r²SCAN run on CaNiBr6 in R-3 finished: C33 = 49.50 GPa, C44 = 14.39 GPa, ν (Hill average) = 0.322, polycrystalline transverse sound velocity = 1.595 km/s, Debye temperature (elastic) = 175.8 K
r²SCAN run on Nb2TiGeC4 in No. 156 finished: C33 = 214.6 GPa, C44 = 64.25 GPa, ν (Hill average) = 0.352, longitudinal sound speed in the polycrystalline material = 6.947 km/s, polycrystalline transverse sound velocity = 3.324 km/s, Debye temperature (elastic) = 468.8 K
r²SCAN run on WAu4 in No. 87 finished: C33 = 209.1 GPa, C44 = 32.22 GPa, ν (Hill average) = 0.421, longitudinal sound speed in the polycrystalline material = 3.483 km/s, polycrystalline transverse sound velocity = 1.284 km/s, Debye temperature (elastic) = 168.8 K
GGA-PBEsol run on GdAgOS in No. 129 finished: C33 = 107.6 GPa, C44 = 29.53 GPa, maximum local spin moment = 6.842 μ_B, ν (Hill average) = 0.308, longitudinal sound speed in the polycrystalline material = 4.269 km/s, polycrystalline transverse sound velocity = 2.251 km/s